Computed values

At the r2SCAN level, CaCoZr2O6 (space group R-3) (remark: the magnetic order is undecided) shows a largest atomic moment of 2.57 μB, a magnetisation of 0.28 T and a lead of parallel spins over the best other order of 0.0 meV per magnetic atom. According to r2SCAN, cubic Al4GaNa3K8F24 (space group Pm-3m) has a hole self-trapping energy of 1.99 eV and a depth of the self-trapped hole's level of 3.97 eV. According to r²SCAN+rVV10, monoclinic MoBi23SbAs7Te24 (space group Cm) (remark: the magnetic order is undecided) has a largest atomic moment of 2.18 μB, a magnetisation of 0.02 T and a lead of parallel spins over the best other order of 1 meV per magnetic atom. According to r2SCAN, the antifluorite magnesium silicide (111) surface has a surface energy of 0.67 J/m2.